hexagonal La2O3 in P-3m1, Sb on La's site, net spin 1 μB at charge -1 and 0 μB at charge -2, in a metastable form at charge -1 / r²SCAN (remark: one charge is never the lowest (negative U); one vibration describes it poorly; such values missed their lab check) / Huang–Rhys factor S for relaxation in charge state -1 from the geometry of charge state -2 42 / accepting-mode phonon energy ħΩ for charge state -1, along the -1/-2 configuration coordinate 20 meV / Huang–Rhys factor S for relaxation in charge state -2 from the geometry of charge state -1 46 / accepting-mode phonon energy ħΩ for charge state -2, along the -1/-2 configuration coordinate 24 meV
amorphous In-Ga-Zn oxide (In:Ga:Zn = 2:3:1), In atom (bonded to 5 O and 1 H; to 6 O without the defect; 2.23 Å from the defect) at an O vacancy with one H 2.1 Å away (charge -1; as H on metal; the missing O was bonded to 1 In and 2 Ga; the metals nearest to the vacant site are Ga at 1.6 Å, Ga at 1.6 Å, In at 2.3 Å, Ga at 3.5 Å and Ga at 3.8 Å) / r²SCAN (remark: not checked against measurements; a learned potential made the glass; metals trap two of the electrons, and in HSE06 such forms are almost never as stable as charge +1; without the cell's charged background, about 0.2 eV higher per unit of positive charge; with the core hole its sign may differ) / initial-state contribution to the In 1s binding energy shift from the average over In atoms in the defect-free film 0.45 eV / defect-induced initial-state shift in the In 1s binding energy of the same atom 0.30 eV
sinoite (Si₂N₂O), vanadium replacing silicon, charge 0, spin 1/2, about C1 symmetry, nucleus: Si with 1 O at 1.62 Å and 3 N at 1.71 to 1.73 Å, 3.07 Å from the atom with the most spin / HSE (remark: the isotropic part lacks core polarization) / smallest-magnitude principal value of the ²⁹Si hyperfine tensor -9.25 MHz / intermediate-magnitude principal value of the ²⁹Si hyperfine tensor -9.85 MHz / ²⁹Si principal hyperfine coupling constant of largest magnitude -11.7 MHz
diamond cubic Si in Fd-3m, Ag on Si's site next to interstitial H, charge 0, spin 1, about C3v symmetry, nucleus: Si with 4 Si at 2.35 to 2.36 Å, 5.8 Å from the atom with the most spin, mean of 6 alike / HSE (remark: not fully relaxed; the isotropic part lacks core polarization) / ²⁹Si isotropic hyperfine coupling constant -3.97 MHz / ²⁹Si anisotropic HFCC A_aniso (A∥ = A_iso + 2A_aniso) -1.01 MHz
MFM capacitor at V = 0 (film: Pca21 HfO₂ (111), both electrodes: Ru (0001)), 6 cation planes thick, hcp Ru strained to fit the film, abrupt single-domain model, polarization counted from cubic fluorite, with 1/2 O added and 1/2 H added for each outermost cation at its top interface / TASK on r2SCAN+rVV10 geometries (remark: not checked against measurements) / shift in the average of the top and bottom electron barriers on switching the polarization from down to up -0.19 eV
enol H(hfac) adsorbate on a clean In₀.₅Ga₀.₅As(110) surface, coverage 0.69 per nm², intact / r2SCAN+rVV10 (remark: the alloy is an ordered stand-in) / net QTAIM charge of the adsorbate -0.93 e / vacuum level shift upon adsorption 0.33 eV
bixbyite In2O3 in Ia-3, Te on O's site, net spin 1 μB at charge +3 and 0 μB at charge +2, in a metastable form at charge +2 / DD-r2SCAN (remark: it has rearranged away from the named sites; one charge is never the lowest (negative U)) / mass-weighted atomic displacement between the relaxed +3 and +2 charge states 5.27 amu^½ Å / largest single-atom relaxation between charge states +3 and +2 0.42 Å
the reaction OCHC(C)CHO* → CHC(C)CHO* + O* on Ir(100) / harmonic transition-state theory on RPBE//rev-vdW-DF2 / log10(k1/s⁻¹), forward step, T = 200 °C -1.7 / log10(k1/s⁻¹), forward step, T = 300 °C 1.0 / log10(k1/s⁻¹), forward step, T = 400 °C 3.0 / log10 of the backward rate constant in site⁻¹ s⁻¹ at 300 °C and unit coverages 5.4
amorphous gallium zinc oxide with an atomic Ga:Zn ratio of 1:2, O atom (bonded to 2 Ga and 1 Zn; 3.76 Å from the defect) at interstitial H (charge -1; as a hydroxyl; nearest metals Ga at 2.3 Å, Ga at 2.5 Å, Ga at 2.5 Å, Zn at 3.0 Å and Zn at 3.5 Å) / LAK on r2SCAN geometries (remark: such values missed their lab check; a learned potential made the glass; metals trap two of the electrons, and in HSE06 such forms are almost never as stable as charge +1) / C_Q (e²qQ/h) of ¹⁷O 4.74 MHz
hydrolysis of the Si–N bond in the silicon nitride cluster model SiF₃-NHSi(OH)₃ by water in aqueous solution, 3 further explicit waters, in pure water, associative path / PBE0-D3(BJ)/SMD//B3LYP-D4 (remark: this method missed its lab check; no saddle was found, so a constrained structure stands in for it) / fourth transition-state free energy with respect to infinitely separated reactants (silicon–nitrogen bond cleavage, 25 °C) -14.9 kJ mol⁻¹
P42/nmc HfO₂ with 1.56% of the anion sites occupied by N and 1.56% by H, stress-free, Hf32O62NH cell / r2SCAN+rVV10 / calculated density 10.595 g/cm^3 / effective infrared-active mode frequency 150 cm⁻¹
intermediate of the gas-phase ligand exchange NiH(tmeda)Cl + BH3 → NiH2(tmeda) + BH2Cl, triplet, with both the old and the new bonds; tmeda: tetramethylethylenediamine / ωB97X-D3(BJ) / B–Cl distance (bond formed in the reaction) 1.98 Å / MBO of the B–Cl bond that forms in the reaction 0.72
I adlayer on the mixed Al/Ru-terminated RuAl(110) surface, 1.01 nm² cell / rev-vdW-DF2 (remark: not checked against measurements) / mean formation energy per adsorbate at 6.9 per nm², against I2(g) -1.82 eV / mean formation energy per adsorbate at 7.9 per nm², against I2(g) -1.69 eV / mean formation energy per adsorbate at 8.9 per nm², against I2(g) -1.38 eV
baddeleyite (ZrO₂), titanium–vacancy complex (Ti_Zr–V_O), charge -1, spin 1/2, on the O site with 3 Zr at a mean 2.09 Å, about C1 symmetry / PBEsol on HSE06 geometries / total spin population on the O atoms 0.12 electrons / total spin population on the Ti atoms 0.84 electrons / total spin population on the Zr atoms 0.04 electrons
pristine Ru(0001), C atom (bonded to 3 H and C; one of 3 alike) of intact adsorbed tBuOH, coverage 0.99 per nm² / r2SCAN on r2SCAN+rVV10 geometries / Bader effective charge of carbon in the ground state -0.01 e / Q_Bader of C (final state, incl. core-hole charge) -1.11 e / screening electrons gained by the adsorbate with the core hole (Bader count, which overstates charge transfer) 0.35 / range of initial-state C 1s core-level shifts among like atoms (max − min) 0.11 eV
H_i in the interfacial region of GeO₂ on Ge(001), 7.7 Å into the Ge from interface 2, bonded to 2 Ge at charge +1, bonded to 1 Ge at charge -1 / r²SCAN (remark: one site in one model; its depth differs with its charge; the same calculation in HSE06 missed its lab check) / Et − Ev (+1/-1), Ge 0.17 eV
cubic diamond (C), substitutional beryllium impurity, charge 0, spin 1, about Cs symmetry, nucleus: C with 3 C at 1.50 to 1.52 Å and 1 Be at 1.61 Å, 2.74 Å from the atom with the most spin / r2SCAN on HSE06 geometries (remark: in a test radical the isotropic part was over 25% off the all-electron value) / isotropic ¹³C hyperfine coupling constant 7.19 MHz / axial component b of the carbon-13 hyperfine tensor (A∥ = a + 2b) 4.33 MHz
fluorinated α-Al₂O₃(0001) with 15.3 F/nm², ligand transfer F* + TaCl5 → Cl* + TaFCl4, which hands Cl to a top Al atom (originally bonded to 3 O and 3 F), 1.37 nm² cell / r2SCAN+rVV10 (remark: not checked against measurements; a surface atom is also pulled from its site) / ΔE_rxn (separated reactants → adsorbed products, before desorption) 1.78 eV
4H-SiC, silicon–silicon complex (Si_C–Si_C), 4H polytype, charge 0, Cs symmetry, local vibrational mode: the 2nd highest of 5, mainly a stretch of Si-Si, in a phonon gap / HSE06 at r2SCAN's lattice (remark: its lab check passed, but had no case like this) / harm. freq. 681 cm⁻¹
amorphous indium gallium oxide with an atomic In:Ga ratio of 3:1, O atom (of a hydroxyl; neighbours In at 2.13 Å (which has 6 O), Ga at 2.20 Å (5 O), In at 2.25 Å (6 O); H at 0.974 Å; 0.97 Å from the defect) at interstitial H (charge +1; as a hydroxyl; nearest metals Ga at 2.2 Å, In at 2.6 Å, In at 2.6 Å, In at 2.7 Å and In at 2.7 Å), 1 eV broadening, energy scale calibrated to ZnO's measured peak / LAK with a full core hole on r2SCAN geometries (remark: not checked against measurements; a learned potential made the glass) / O K-edge XANES peak height (absolute cross section, peak 1 of 4) 1.35 Mb / oxygen K-edge photoabsorption cross section at peak 2 of 4 0.78 Mb / O K-edge absorption cross section at the 3rd of 4 peaks 0.66 Mb / peak absorption cross section σ_peak at the oxygen K edge (4th peak out of 4) 0.71 Mb
cubic Fe in Im-3m, cubic, cleavage fracture along a (110) sheet of H_i defects, 4.55 H per nm² or 1 per 4 primitive cells of the plane, neutral cell, cut between atomic planes 1.97 Å apart / r2SCAN on rescaled PBEsol geometries (remark: not checked against measurements) / rigid ΔW_sep per H atom (doped minus pure crystal) -0.61 eV / maximum traction under rigid separation (estimated at the PBEsol peak-traction opening) 33.0 GPa / relative change in maximum cleavage stress compared with the pristine crystal, estimated at the PBEsol peak-stress separation -0.3 %
pristine (-111) facet of m-HfO₂, intact adsorbed hexafluorobutadiene, coverage 0.76 per nm² / r2SCAN on r2SCAN+rVV10 geometries (remark: at best metastable, as a reacted form is lower) / vacuum level with the adsorbate relative to that of the adsorbate-free surface 0.55 eV
amorphous indium zinc oxide with an atomic In:Zn ratio of 5:1, Zn atom (bonded to 4 O; to 5 O without the defect; 3.07 Å from the defect) at interstitial H (charge -1; as H on metal; nearest metals In at 1.8 Å, In at 1.9 Å, In at 2.1 Å, Zn at 3.1 Å and In at 3.4 Å) / r²SCAN (remark: such values missed their lab check; a learned potential made the glass; the structure isn't a minimum in HSE06; usually not the lowest form at this charge) / nuclear quadrupole coupling constant C_Q of ⁶⁷Zn 43.2 MHz / EFG asymmetry parameter η 0.42
amorphous InGaZnO4, In atom (bonded to 5 O; 3.42 Å from the defect) at an O vacancy with one H 2.2 Å away (charge -1; as H on metal; the missing O was bonded to 1 Ga and 2 Zn; the metals nearest to the vacant site are Zn at 1.6 Å, Ga at 1.7 Å, Zn at 1.7 Å, Zn at 2.7 Å and Zn at 3.3 Å) / r²SCAN (remark: not checked against measurements; a learned potential made the glass; it may ionize in a larger cell; metals trap two of the electrons, and in HSE06 such forms are almost never as stable as charge +1; without the cell's charged background, about 0.2 eV higher per unit of positive charge; with the core hole its sign may differ) / initial-state contribution to the In 1s binding energy shift from the average over In atoms in the defect-free film -0.15 eV / defect-induced initial-state shift in the In 1s binding energy of the same atom -0.07 eV
CHC* → C2* + H* on Al-precovered Al/Rh-terminated RhAl(110) (15.8 Al/nm²), 1.01 nm² cell / RPBE//rev-vdW-DF2 (remark: the surface itself rearranges) / reverse activation energy relative to the separately adsorbed products 1.14 eV / change in transition-state energy from the clean surface, with both energies relative to the gas 0.79 eV
bare Cu2O(111), surface Cu atom (bonded to O, and to N of the adsorbate; 0.3 Å below the adsorbate-free surface's top heavy atom) beside reacted SiH2(NHtBu)2 (split into C8H21N2Si (on Cu and O) and OH (with O from the slab, with no bond to the surface)), coverage 0.81 per nm² / PBEsol ΔSCF on r2SCAN+rVV10 geometries (remark: its lab check passed, but had no case like this; another termination may be more stable; the surface is metastable, as it has a lower form; includes a rearrangement of the slab; other products may be lower; less sure for a transition metal in a compound) / ΔBE(Cu 2p3/2) vs. the substrate peak 0.23 eV
non-crystalline In–Ga–Zn oxide with [In]:[Ga]:[Zn] = 2:1:2, O atom (bonded to 3 In; 2.54 Å from the defect) at an O vacancy (charge 0; the missing O was bonded to 3 In and 1 Zn; nearest metals In at 1.7 Å, Zn at 1.8 Å, In at 2.1 Å, In at 2.6 Å and Zn at 3.5 Å) / HSE06 on r2SCAN geometries (remark: such values missed their lab check; a learned potential made the glass) / C_Q (e²qQ/h) of ¹⁷O 4.59 MHz
clean β-Si₃N₄(0001) surface, etch step *NH2 + *NH → *N + NH3(g) (NH3 forming from NH2 and a neighbouring NH; once the site has reacted with 3 HBr), 1.50 nm² cell / rev-vdW-DF2//r2SCAN+rVV10 (remark: not checked against measurements; the initial surface may have a lower form; the surface is metastable, as it has a lower form) / activation energy Ea 1.09 eV / E(TS) − E(adsorbed products) 1.35 eV / max(E_later − E_earlier) over all pairs of states on the reaction pathway, desorption included 1.83 eV
cubic ordered Ga₀.₇₅Al₀.₂₅P in P-43m, cubic, silver replacing aluminum, an ordered alloy, with the pure elements as reservoirs / r2SCAN with HSE06 band edges (remark: not checked against measurements) / formation energy (EF = Eg/2) 3.03 eV / preferred defect charge q with the electron chemical potential at mid-gap -2 e
isolated Co atom dissolved in compacted a-SiO₂, charge -1, Fermi level at mid-gap, mean over cells' lowest sites / PBEsol on r2SCAN geometries (remark: not checked against measurements; the glass is a bond-switching model) / solution energy referenced to bulk Co 5.39 eV / E_sol vs. isolated Co atom -0.43 eV
silver (100) surface, bare before adsorption, with 12.0 × 10¹⁴ O atoms/cm² adsorbed, reaction O(g) → O(surface), 1.33 nm² cell / rev-vdW-DF2//r2SCAN+rVV10 (remark: r2SCAN+rVV10 missed its lab check; a rebuilt layer, which a real surface needn't reach) / mean energy of reaction for building up this coverage from zero -3.55 eV
the reaction Ni(CH3N(CH2)CH2CH2N(CH3)CH3)Cl2* → NiCl2* + CH3N(CH2)CH2CH2N(CH3)CH3* on Al-terminated Ni2Al3(10-11) / optB88-vdW//rev-vdW-DF2 (remark: this method puts whole depositions too far uphill) / ΔrE for separately adsorbed species -0.40 eV